compound & theory & Hirshfeld charge on the B in the product [e] & Hirshfeld charge on the Si in the product [e] \\
\hline
insertion channel of the gas-phase SiHCl + B(CH$_3$)$_3$ reaction leading to CH$_3$B(CH$_3$)SiHClCH$_3$ & ωB97X-D3(BJ) & 0.11 & 0.28 \\